Calculated properties

r2SCAN gives kesterite-type Ag₂ZnGeSe₄ a slope of Eg versus pressure of 37.7 meV/GPa, a computed band gap volume deformation potential of -2.11 eV, a computed volume deformation potential of the minimum direct band gap of -2.11 eV and a bulk modulus under hydrostatic loading of 55.8 GPa.

r2SCAN gives Ca3 Ga1 Na3 P4 (P6₃mc) a slope of Eg versus pressure of -20.4 meV/GPa, a computed band gap volume deformation potential of 0.92 eV, a computed volume deformation potential of the minimum direct band gap of 0.92 eV and a bulk modulus under hydrostatic loading of 45.0 GPa.

r2SCAN gives Ba4 O6 Pt1 (R3̄c) a slope of Eg versus pressure of 10.1 meV/GPa, a computed band gap volume deformation potential of -0.87 eV, a computed volume deformation potential of the minimum direct band gap of -0.72 eV and a bulk modulus under hydrostatic loading of 85.6 GPa.

r²SCAN+rVV10 gives Y6PdBr10 (P-1) a slope of Eg versus pressure of -109 meV/GPa, a computed band gap volume deformation potential of 2.36 eV, a computed volume deformation potential of the minimum direct band gap of 2.53 eV and a bulk modulus under hydrostatic loading of 21.7 GPa.